hexafluoroacetylacetone (enol) adsorbed on bare Mo(110), undissociated, 0.89 molecules/nm² by r2SCAN+rVV10 → deformation energy of the surface 0.31 eV, deformation energy of the adsorbate 3.84 eV, interaction energy of the deformed adsorbate and surface -7.79 eV, nonlocal dispersion term of the adsorption energy -0.83 eV
a-SiO2 (4.1 OH/nm²), band of the antisymmetric C-H stretch of CH3 bonded to N (the higher in wavenumber of 2 such; one mode per cell) at the reacting site before the step O-H* + O-SiMe2(NMe2)* → (O)2SiMe2* + HNMe2 (earlier: SiMe2(NMe2)2 binds at O-H and loses NMe2 as HNMe2), simulation cell of 1.5 nm² by r2SCAN+rVV10 (remark: such values missed their lab check in r2SCAN+rVV10; one small patch, and a learned potential made the glass) → harmonic wavenumber 3129 cm-1, anharmonic wavenumber (Morse estimate) 3006 cm-1, harmonic wavenumber with D in place of H 2315 cm-1
wurtzite GaN (space group P63mc), Fe on Ga's site next to a vacancy of N, charge +2, spin 2, about Cs symmetry, nucleus: Ga with 4 N at 1.93 to 1.96 Å, 3.21 Å from the atom with the most spin, mean of 2 alike by r2SCAN on HSE06 geometries (remark: the isotropic part lacks core polarization; in a test radical the isotropic part was over 25% off the all-electron value) → isotropic ⁶⁹Ga hyperfine coupling a 15.6 MHz, axial ⁶⁹Ga hyperfine coupling b (A∥ = a + 2b) 1.47 MHz
gas-phase dissociative ionization e⁻ + BMe2(SMe) → BMe2 + SMe⁺ + 2 e⁻ by ωB97M-V//ωB97X-D3(BJ) (remark: not checked against measurements) → thermochemical threshold energy at 0 K 13.79 eV
amorphous InGaZnO4 (a-InGaZnO4), O atom (bonded to 2 In, 1 Ga and 1 Zn; 2.58 Å from the defect) at an O vacancy holding one H (charge +1; as H on metal; the missing O was bonded to 2 In and 2 Zn; nearest metals In at 2.0 Å, Zn at 2.2 Å, Zn at 2.2 Å, In at 2.6 Å and Zn at 3.2 Å) by r²SCAN (remark: not checked against measurements; a learned potential made the glass; without the cell's charged background, about 0.2 eV higher per unit of positive charge; with the core hole its sign may differ) → initial-state O 1s binding-energy shift (relative to its element's mean in the defect-free film) 0.67 eV, initial-state O 1s binding-energy shift (relative to the same atom without the defect) 0.34 eV
SiZr (space group Cmcm, no. 63), 0.2 at.% Si-rich by r2SCAN + dilute-defect thermodynamics (remark: this method missed its lab check on diffusion in compounds; a lower path may exist) → effective activation energy at 300 °C of diffusion by the Zr vacancy, formation plus migration (along c) 3.97 eV, effective activation energy at 300 °C of diffusion by the Si antisite-vacancy pair, formation plus migration (along c) 3.14 eV, effective activation energy at 300 °C of diffusion by the Zr interstitial, formation plus migration (along c) 11.11 eV
gaseous RuO2H2, name: dihydridodioxoruthenium by binary-encounter-Bethe (BEB) theory on Hartree-Fock orbitals with an ωB97M-V threshold (remark: not checked against measurements; its ionization threshold is unsure; Hartree-Fock's electronic state may differ from DFT's) → total electron-impact ionization cross section at 12 eV 0.0506 Å², total electron-impact ionization cross section at 15 eV 0.405 Å², total electron-impact ionization cross section at 20 eV 1.75 Å², total electron-impact ionization cross section at 30 eV 4.16 Å², total electron-impact ionization cross section at 50 eV 6.38 Å², total electron-impact ionization cross section at 70 eV 7.11 Å²
gas-phase dissociative ionization e⁻ + Pt(CO)2(CNMe) → Pt(CO)2⁺ + CNMe + 2 e⁻, CNMe: methyl isocyanide by ωB97M-V//ωB97X-D3(BJ) (remark: not checked against measurements; far from the other functionals) → thermochemical threshold energy at 0 K 9.84 eV
O_N at the 180° domain wall parallel to (10-10) in hexagonal wurtzite GaN, zigzag-type IDB*, defect charge state +1, defect coverage of one per 99 Å² of wall by r2SCAN on r2SCAN+rVV10 geometries (remark: not checked against measurements; uncorrected for its images' field, which can attract the wall) → binding energy to the wall (positive if they attract) 0.195 eV, size of its energy difference between the two domains 0.000 eV
gas-phase dissociation InH2(SMe) → InH2 + SMe by ωB97M-V//ωB97X-D3(BJ) (remark: not checked against measurements) → bond dissociation energy at 0 K 3.10 eV
metal-to-metal interface of fcc Rh(111) with an interfacial Cl dose of 12.4 × 10¹⁴ at/cm², sequence given from the bottom, parallel close-packed rows, twinned leads by r2SCAN + Landauer transport (remark: this method missed its lab check on sharp joins of pure metals; an idealized interface; tunneling, so only an order of magnitude; it has moments that may be an artifact) → specific resistance 50.7 fΩ m², mean electron reflection probability 99.1 %, Landauer conductance per area 0.01956 ×10¹⁵ S/m²
the gas-phase reaction HfI4 + cyclo[NHSiH2NHSiH2] → Hf(cyclo[NSiH2NHSiH2])I3 + HI, second reactant: a molecular model of a silazane ring of two Si; surface modeled: silicon nitride by ωB97X-D3(BJ) (remark: a structure keeps a stray imaginary mode) → activation entropy at 298 K and 1 bar (from separated reactants, singlet path) -161.6 J/(mol K), zero-point contribution to the activation enthalpy (from separated reactants, singlet path) -11.6 kJ/mol
gas-phase negative ion formation via e⁻ + MgClI → MgI + Cl⁻ by CCSD(T)//ωB97X-D3(BJ) (remark: not checked against measurements) → thermochemical threshold energy at 0 K 1.19 eV
gaseous GeCl3(acac), name: (acetylacetonato)trichlorogermane by ωB97M-V//ωB97X-D3(BJ) → C 2p share of the extra electron's orbital in the relaxed anion 68 %, O 2p share of the extra electron's orbital in the relaxed anion 18 %, H 1s share of the extra electron's orbital in the relaxed anion 9 %, root-mean-square radius of the extra electron's orbital in the relaxed anion 2.0 Å
gas-phase dissociation GaH(OiPr) → GaH + OiPr by B2GP-PLYP-D3(BJ)//ωB97X-D3(BJ) (remark: not checked against measurements) → bond dissociation energy at 0 K 2.51 eV
an isolated pair of neutral Sr and Bi atoms, lowest electronic state found, spin-unrestricted by scalar-relativistic Hartree-Fock (remark: unlike r2SCAN's) → net number of unpaired spins (0.4 Å apart) 5, net number of unpaired spins (0.45 Å apart) 7
an extra Rh atom in organosilicate glass (SiCOH) with one methyl group to each Si, charge -1, mean over cells' lowest sites by r²SCAN (remark: the glass is a bond-switching model) → Bader charge of Rh -0.60 e, net spin moment 0 μB
fluorine incorporated in place of oxygen in an amorphous In-Ga-O network (In-to-Ga ratio of 3 to 1), parent site O, CN = 4: Ga (1.85 Å), In (2.17, 2.31, 2.32 Å) by DD-PBE0 (remark: a learned potential made the glass; not checked against measurements; one site in one model; includes a lasting rearrangement of the glass) → transition level below conduction band (+1/-1) -1.25 eV
hydroxylated monoclinic ZrO2(-111), with 4.5 bridging OH per nm², reaction O-H* + Hf(MeCp)2Me(OMe) → O-Hf(MeCp)2(OMe)* + CH4 (Hf(MeCp)2Me(OMe) = methoxo(methyl)bis(methylcyclopentadienyl)hafnium), 1.33 nm² cell by ωB97M-V//r2SCAN+rVV10 (remark: r2SCAN+rVV10 missed its lab check on barriers; includes a rearrangement of the surface; other bonds change too) → activation barrier (from the adsorbed state) 0.87 eV
LaF3(0001), reaction La(hfac)3* → La vacancy + La(hfac)3(g) at a top La atom (originally bonded to 9 F), 1.33 nm² cell by HSE06-D3(BJ)//r2SCAN+rVV10 (remark: not checked against measurements; a state may be metastable; crowded by its periodic images) → desorption energy of the etch product 4.22 eV
Mg2Rh (space group I4/mmm), r2SCAN structure by LAK + Boltzmann transport with a constant relaxation time (remark: the same calculation in r2SCAN missed its lab check on Hall coefficients for a constant mean free path) → ordinary weak-field Hall coefficient at 295 K (negative if electron-like) (field along a) 0.054 ×10⁻¹⁰ m³/C, ordinary weak-field Hall coefficient at 295 K (negative if electron-like) (field along c) 1.83 ×10⁻¹⁰ m³/C, ordinary weak-field Hall coefficient at 295 K (negative if electron-like) (averaged over directions) 0.647 ×10⁻¹⁰ m³/C
COS on mono-Cl-terminated Si(100)-(2×1), both dimer atoms carrying one Cl each, undissociated, 0.85 molecules/nm² by HSE06-D3//r2SCAN+rVV10 (remark: not checked against measurements) → adsorption energy (negative if bound) -0.20 eV
indium substituting for aluminum near the interface of amorphous Al2O3 on amorphous InGaZn4O7, 5.3 Å into the amorphous Al2O3 from interface 1, at a site bonded to 4 O, Fermi level at the VBM of amorphous InGaZn4O7, against tetragonal In and fcc Al by r²SCAN (remark: one site in one model; not checked against measurements) → formation energy (charge 0) 4.20 eV
gas-phase negative ion formation via e⁻ + C2F5I → CF2ICF2 + F⁻, parent molecule: pentafluoroiodoethane by CCSD(T)//ωB97X-D3(BJ) (remark: not checked against measurements) → thermochemical threshold energy at 0 K 1.91 eV
SiH2OC(CH3)(CHC(CH3)(O)) adsorbed on Ru/Si-terminated CsCl-type RuSi(110) by RPBE//rev-vdW-DF2 (remark: the same calculation in rev-vdW-DF2 missed its lab check) → formation energy (against CH4(g), H2O(g), SiH4(g) and H2(g)) 5.95 eV
In-Ga-Zn oxide (amorphous, 10:1:1 metal atomic ratio), O atom (bonded to 3 In at 2.03 to 2.18 Å), defect-free, melt-quenched sample 2 by r²SCAN (remark: such values missed their lab check; a learned potential made the glass) → quadrupole coupling C_Q of ¹⁷O 5.68 MHz, field-gradient asymmetry η 0.38
gas-phase reaction MoF5(OMe) → MoF5 + OMe by a collision-limit estimate on ωB97M-V//PBE0-D3(BJ) (remark: not checked against measurements; unsure, as CCSD(T) disagrees) → log10 of an upper bound on the high-pressure rate constant in s⁻¹ (200 °C) -7.2, log10 of an upper bound on the high-pressure rate constant in s⁻¹ (300 °C) -2.6, log10 of an upper bound on the high-pressure rate constant in s⁻¹ (400 °C) 0.6
amorphous Ga2O3 (a-Ga2O3), O atom (bonded to 3 Ga at 1.87 to 1.95 Å) (the 3rd highest in coupling of 3 such), defect-free, melt-quenched sample 1 by r²SCAN (remark: such values missed their lab check; a learned potential made the glass) → quadrupole coupling C_Q of ¹⁷O 5.38 MHz, field-gradient asymmetry η 0.64
Ni(PH3)(g) dissociating to Ni(g) and PH3(g) by ωB97M-V//ωB97X-D3(BJ) (remark: not checked against measurements; unsure, as CCSD(T) disagrees; the double hybrid and the other functionals disagree) → bond dissociation energy at 0 K 0.75 eV
gas-phase ion-pair formation e⁻ + Ta(vinyl)Cl4 → Ta(vinyl)Cl3⁺ + Cl⁻ + e⁻ by r2SCAN-D4//ωB97X-D3(BJ) (remark: not checked against measurements) → thermochemical threshold energy at 0 K 6.98 eV
reaction Ru(CH3NC(CH3)NCH2)(Me-amd)* → Ru(Me-amd)* + CH3NC(CH3)NCH2* on Ru(10-11), Me-amd: N,N'-dimethylacetamidinate by rev-vdW-DF2 (remark: this method missed its lab check; the barrier may be too low, as DFT didn't follow the whole path) → activation barrier from the adsorbed reactant 1.18 eV
Cu2LiSi (space group Fm-3m, no. 225) by RPBE (remark: not checked against measurements) → squared Drude plasma energy 55.4 eV²